First-principles data

| Formula | System | Functional | Remark | Adsorption energy of the reactant before it reacts (negative values mean binding) [eV] | Reaction energy from separated reactants to separated products, best site found [eV] |
|---|---|---|---|---|---|
| hydroxylated (101) surface of α-cristobalite SiO2, 4.9 OH nm⁻², all single silanols | reaction O-Hf(NEtMe)3* + AcOH → O-Hf(NEtMe)2(OAc)* + HNEtMe (co-reactant's ligand exchange; following O-H* + Hf(NEtMe)4 → O-Hf(NEtMe)3* + HNEtMe; the grafted Hf is bonded to one O and one OH of the surface), cell cross-section 1.63 nm² parallel to the surface | RPBE//r²SCAN+rVV10 | not checked against measurements | 0.01 | -1.48 |